Simulation summary

PBEsol predicts that VAu4 [I4/mmm] has a mean atomic volume of 16 Å3/atom.